Computed values

amorphous Al<sub>2</sub>O<sub>3</sub> with 7.2 OH groups/nm², S atom (in a molecule with no bond to the surface; bonded to 3 F) of intact adsorbed SF4, adsorption density 0.90 nm⁻² / r²SCAN ΔSCF on r²SCAN+rVV10 geometries (remark: not checked against measurements; one small patch, and a learned potential made the glass; the surface is metastable, as it has a lower form; partly dissociated, with a bond stretched by over 18%; at best metastable, as a reacted form is lower; less sure, as electrons probably drifted into a level that the hole pulls down; a charge-transfer final state, so the main line may lie higher) / S 2p3/2 CLS relative to S coordinated to 4 F in an isolated SF<sub>4</sub> molecule -0.87 eV / S 2p3/2 final-state shift (screening part only) vs. S bonded to 4 F in SF<sub>4</sub>(g) -1.96 eV
the aqueous cleavage of the Ge-O bond of Ge(OH)3-OSiH3 (a cluster model of SiGe's oxide) by H2PO4⁻, 3 further explicit waters, etchant at 1 mol/L, associative path / r²SCAN-D4/SMD//B3LYP-D4 (remark: this method missed its lab check; the change with temperature is unreliable) / common logarithm of the transition-state theory (TST) rate per bond per second in 1 molar etchant at 80 °C 8.2 / common logarithm of the transition-state theory (TST) rate per bond per second in 1 molar etchant at 160 °C 7.1
adsorbed layer of N(CH<sub>3</sub>)<sub>2</sub> on Si-terminated NiSi<sub>2</sub>(111), in-plane cell area 1.15 nm² / rev-vdW-DF2 (remark: the surface itself rearranges; a forced packing, past saturation) / work function Φ at 6.9 nm⁻² 3.32 eV / Bader net charge per adsorbed species (mean) at 6.9/nm² -0.74 e
the gas-phase ion-pair formation e⁻ + OsH2 → OsH⁺ + H⁻ + e⁻ / ωB97M-V//ωB97X-D3(BJ) (remark: not checked against measurements) / thermochemical onset at 0 K 10.30 eV
electron-induced dipolar dissociation of gaseous HfCl<sub>3</sub>(NH<sub>2</sub>) into HfCl<sub>3</sub>⁺ and NH<sub>2</sub>⁻ / r²SCAN-D4//ωB97X-D3(BJ) (remark: not checked against measurements) / thermochemical onset at 0 K 11.74 eV
zinc-blende boron arsenide, W<sub>B</sub>, charge state -1, W relaxed off-center, resembling an interstitial–vacancy pair, free-carrier scattering neglected / r²SCAN + T-matrix and Boltzmann transport (remark: this method missed its lab check on dopants that give free carriers; rough, as its electronic state depends on the k-points) / lattice thermal conductivity at 300 K for a defect concentration of 1 × 10¹⁷ cm⁻³ 1370 W/(m·K) / phonon thermal conductivity at 300 K and a defect density of 1 × 10¹⁸ cm⁻³ 905 W/(m·K) / phononic thermal conductivity at 300 K with 1 × 10¹⁹ defects per cubic centimetre 260 W/(m·K) / κ<sub>latt</sub>(300 K) at a defect concentration of 1×10²⁰ cm⁻³ 66.1 W/(m·K)
addition reaction MoO<sub>2</sub>F<sub>2</sub> + HI → MoO(OH)F<sub>2</sub>I in the gas phase / ωB97M-V//ωB97X-D3(BJ) / transmission coefficient κ (Eckart tunneling, highest TS, 100 °C) 2.6 / transmission coefficient κ (Eckart tunneling, highest TS, 200 °C) 1.8 / transmission coefficient κ (Eckart tunneling, highest TS, 300 °C) 1.5 / transmission coefficient κ (Eckart tunneling, highest TS, 400 °C) 1.3
O vacancy in a stack of orthorhombic Hf0.5Zr0.5O2 between W(001) electrodes with 6.0 more O per nm², mixed W/Zr site (1 W, 2 Zr), 2.1 Å from the electrode's outermost plane at interface 1, 7.5×10¹³ cm⁻² / LAK (remark: one site in one model) / Bader electron transfer from the defect to the electrode 0.92
reaction Cu(acac)2* → Cu(acac)* + acac* on Al-terminated θ-CuAl2(001) precovered with 10.9 O per nm², 1.83 nm² cell, acac: acetylacetonate / harmonic transition-state theory on r²SCAN+rVV10//rev-vdW-DF2 (remark: the same calculation in rev-vdW-DF2 missed its lab check on clean surfaces' barriers; the surface itself rearranges; a bond is so stretched that an adsorbate may be little more than its pieces; the layer rearranges into a higher form than its reference, and a lower one may exist; an adsorbed state may be short-lived; the layer has a lower arrangement that the search missed; counts from the reactant's rearranged layer; the top may be too high, as its layer is in a higher form than the reactant's; only an estimate, as no saddle converged; further bonds break past the saddle) / log10 of the site-normalized backward rate constant in s⁻¹ at unit coverages, 300 °C -2.9
zinc-blende AlAs (F-43m), interstitial H, with the pure elements as reservoirs / r²SCAN with HSE06 band edges (remark: not checked against measurements) / formation energy (E<sub>F</sub> = E<sub>g</sub>/2) 1.44 eV / favoured charge state with the Fermi energy at the middle of the band gap -1 e
gaseous VBr⁺, quartet, cation of: vanadium monobromide / ωB97X-D3(BJ) / E<sub>ZPE</sub> 0.024 eV / harmonic vibrational wavenumber 384 cm⁻¹
Cl-covered Pt(110) at a coverage of 6.9 Cl atoms/nm², starting from the clean surface, removal of one surface atom as PtCl(g), surface area of 0.87 nm² per cell / r²SCAN+rVV10 (remark: not checked against measurements; an upper bound; its electronic state is in doubt) / removal energy of the most easily removed site found, with surface species providing any ligands 5.50 eV
amorphous SiO<sub>2</sub> with 4.1 OH/nm², reaction O-H* + (O)2MoCl3* → (O)3MoCl2* + HCl (later ligand exchange; following O-H* + MoCl5 → O-MoCl4* + HCl and then O-H* + O-MoCl4* → (O)2MoCl3* + HCl; the grafted Mo is bonded to two O of the surface), A = 1.45 nm² per surface cell / r²SCAN+rVV10 (remark: this method missed its lab check on barriers; one patch of a glass that a learned potential made) / activation energy E<sub>a</sub> 0.80 eV / E<sub>a</sub>,rev (from adsorbed products) 0.02 eV / E<sub>a</sub>,overall incl. desorption (largest energy increase from any state to a later one) 1.07 eV
amorphous mixed oxide of indium, gallium and zinc in the atomic proportions 2:1:2, O atom (bonded to 1 In, 1 Ga and 1 Zn at 1.83 to 2.15 Å), quenched sample no. 2, free of defects / HSE06 on r²SCAN geometries (remark: such values missed their lab check; a learned potential made the glass) / ¹⁷O C_Q 5.21 MHz
clean Cu(111) surface versus an a-SiO<sub>2</sub> surface with 4.1 OH groups per nm², initial uptake of RuO4 after the inhibitor trimethoxy(phenyl)silane (100 Pa; a layer with a one-molecule gap in each cell wherever it stays), p<sub>precursor</sub> = 10 Pa / transition-state theory on optB88-vdW//r²SCAN+rVV10 (no better than guessing on published processes) (remark: r2SCAN+rVV10 missed its lab check on sticking probabilities; first steps on ideal surfaces, not a film's selectivity; one patch of a glass that a learned potential made; the limits are for a further step that takes 1 s or no time; the slab has a lower form; this approach missed its lab check on selectivity; uptake on Cu(111) may be too high) / lower limit of log10 of the uptake-rate ratio Cu(111)/SiO<sub>2</sub> at 150 °C 10.1 / upper bound of log_10(r_Cu(111)/r_SiO<sub>2</sub>), r = uptake rate, at 150 °C 22.2
A-type lanthanum oxide, Co<sub>La</sub>, most stable configuration of each charge state / HSE (remark: the supercell may bias an open shell's anisotropy; not checked against measurements) / lowest principal value of the elastic dipole tensor for q = -2, E<sub>F</sub> = E<sub>VBM</sub> (positive = expansive) 2.3 eV / middle eigenvalue of the elastic dipole tensor, charge state -2, E<sub>F</sub> at the valence band maximum (positive for lattice expansion) 6.9 eV / maximum eigenvalue of the elastic dipole tensor P<sub>ij</sub> for q = -2 and E<sub>F</sub> = E<sub>VBM</sub> (positive = expansive) 7.7 eV
gas-phase dissociative ionization e⁻ + Al(NEt2)2 → Al(NEt2) + NEt2⁺ (rearranged) + 2 e⁻ / r²SCAN-D4//ωB97X-D3(BJ) (remark: not checked against measurements) / thermochemical onset at 0 K 7.28 eV
intermediate minimum on the potential energy surface for the gas-phase ligand exchange TiCl<sub>4</sub> + Al(C<sub>2</sub>H<sub>5</sub>)<sub>3</sub> → Ti(C<sub>2</sub>H<sub>5</sub>)Cl<sub>3</sub> + Al(C<sub>2</sub>H<sub>5</sub>)<sub>2</sub>Cl, singlet, both breaking and forming bonds present / r²SCAN-D4//ωB97X-D3(BJ) (remark: not checked against measurements) / enthalpy minus the summed enthalpies of the isolated reactants, all at 298 K -48.7 kJ/mol
reaction Ru(EtCp)(dmpd)* + H* → Ru(dmpd)* + EtCpH* on Ru(0001), EtCpH: 1-ethylcyclopentadiene, dmpd: 2,4-dimethylpentadienyl / r²SCAN+rVV10//rev-vdW-DF2 (remark: the same calculation in rev-vdW-DF2 missed its lab check; an adsorbed state has a lower form, perhaps behind a barrier; the path may rise further; only an estimate, as no saddle converged) / reaction barrier referenced to the separately adsorbed reactants 0.98 eV
non-crystalline In-Ga oxide of metal composition In:Ga = 1:1, O atom (bonded to 2 In and 2 Ga; 2.74 Å from the defect) at interstitial H (charge -1; as H on metal; nearest metals In at 1.9 Å, In at 2.3 Å, In at 2.7 Å, In at 3.2 Å and Ga at 3.4 Å) / HSE06 on r²SCAN geometries (remark: such values missed their lab check; a learned potential made the glass; usually not the lowest form at this charge) / ¹⁷O C_Q -2.33 MHz
the aqueous cleavage of the Si-O bond of Si(OH)2F-OSi(OH)3 (a cluster model of SiO2) by water (helped by H2SO4), 3 further explicit waters, etchant at 1 mol/L, its parts already together, associative path / ωB97M-V/SMD//B3LYP-D4 (remark: this method missed its lab check) / E<sub>el</sub>(INT3, adduct) − E<sub>el</sub>(separated reactants) -28.2 kJ/mol / E<sub>el</sub>(TS4, Si–O cleavage) − E<sub>el</sub>(separated reactants) -18.2 kJ/mol / ΔE<sub>elec</sub> of the product complex vs. separated reactants -37.2 kJ/mol
bare TiN(100), reaction RuO4 → RuO3* + O* at a full inhibitor layer of pyridine (bound by pyridine → C5H4N* + ½ H2; 4.5 per nm²), 1.78 nm² cell, gas at 10 Pa / transition-state theory on r²SCAN+rVV10 (remark: not checked against measurements; from a constrained structure, not a true saddle; its electronic state is in doubt; other bonds change too; the adsorbed precursor is ionized, so this holds only at about one per cell; with estimated vibrations) / log10 of the site-normalised net rate (s⁻¹) at 150 °C, parallel reactions not considered 4.3 / log10 of the site-normalised net rate (s⁻¹) at 250 °C, parallel reactions not considered 4.3 / log10 of the site-normalised net rate (s⁻¹) at 350 °C, parallel reactions not considered 4.2
the gas-phase reaction [Sc(SiMe3)3]2 → 2 Sc(SiMe3)3 / a collision-limit estimate on r²SCAN-D4//PBE0-D3(BJ) (remark: not checked against measurements) / common logarithm of an upper bound on the high-pressure-limit rate constant in s⁻¹ at 200 °C -15.9 / common logarithm of an upper bound on the high-pressure-limit rate constant in s⁻¹ at 300 °C -9.3 / common logarithm of an upper bound on the high-pressure-limit rate constant in s⁻¹ at 400 °C -4.7
C (Fd-3m), N on C's site next to interstitial H, in its lowest form at each charge / HSE / lowest principal value of the elastic dipole tensor for q = +1, E<sub>F</sub> = E<sub>VBM</sub> (positive = expansive) 2.1 eV / middle eigenvalue of the elastic dipole tensor, charge state +1, E<sub>F</sub> at the valence band maximum (positive for lattice expansion) 2.1 eV / maximum eigenvalue of the elastic dipole tensor P<sub>ij</sub> for q = +1 and E<sub>F</sub> = E<sub>VBM</sub> (positive = expansive) 35.1 eV